## NASICON-type Sn2RbP3O12, Bi_Sn (site 2 of 2), on 1 of 4 sublattice sites
vdW-DF-cx results
net spin moment of the cell: 1 μB
largest spin moment on one atom: 0.143 μB

## Ga2In2SSe3 [P3m1, #156], Pb_In (site 1 of 2), Pb doping level: 25%
PW91 results
remark: doubtful
net spin moment of the cell: 0.218 μB
largest spin moment on one atom: 0.030 μB

## ScBi2FeO6 [R3], neutral Bi vacancy (site 2 of 2), 30-atom cell
PBE results
net spin moment of the cell: 12 μB
largest spin moment on one atom: 3.890 μB

## AlSc3N4 [R-3m, #166], Hg_Al, on 1 of 4 sublattice sites
PBEsol results
remark: doubtful: the moment doesn't fit the electron count, so bands are partly filled on this k-mesh
net spin moment of the cell: 0.640 μB
largest spin moment on one atom: 0.086 μB

## GaS, Br_S in a sheet, on 1 of 18 sublattice sites
PBE results
remark: doubtful: the moment doesn't fit the electron count, so bands are partly filled on this k-mesh
net spin moment of the cell: 0.556 μB
largest spin moment on one atom: 0.086 μB

## Mg2CdZnO4 [P4/mmm], N substituting for O (next to 2 Cd and 4 Mg), 1 in 16
PBE+D3(BJ) results
remark: doubtful
net spin moment of the cell: 0.363 μB
largest spin moment on one atom: 0.130 μB

## InSc2YN4 [I-4m2, #119], V_In (q = 0), 32-atom simulation cell
HSE06 results
remark: doubtful
net spin moment of the cell: 0.252 μB
largest spin moment on one atom: 0.123 μB

## zinc-blende GeC [F-43m, #216], P_Ge, on 1 of 16 sublattice sites
BLYP+D3 results
remark: doubtful
net spin moment of the cell: 0.000 μB
largest spin moment on one atom: 0.000 μB

## ZnHgMg2O4 [Amm2, #38], V_Zn (q = 0), 32-atom simulation cell
r2SCAN results
net spin moment of the cell: 2 μB
largest spin moment on one atom: 0.336 μB

## MnO [R-3m], neutral O vacancy, 28-atom cell
PBEsol results
net spin moment of the cell: 0.000 μB
largest spin moment on one atom: 4.272 μB

## ZrBaO3 [I4/mcm, #140], N_O (site 2 of 2), N doping level: 8.33%
PBEsol results
net spin moment of the cell: 1 μB

## Sr6GaN5 [P63/mcm], neutral Ga interstitial, 24-atom cell
PBEsol results
remark: doubtful
net spin moment of the cell: 0.498 μB
largest spin moment on one atom: 0.057 μB